r2SCAN on HSE06 geometries run on 3C-SiC [F-43m], point defect Zn_Si, 3C polytype, charge +1, spin 3/2, about Td symmetry, nucleus: C with 3 Si at 1.87 Å and 1 Zn at 2.07 Å, with the most spin, mean of 4 alike finished: spin density integrated over the atom's Voronoi cell = 0.394 electrons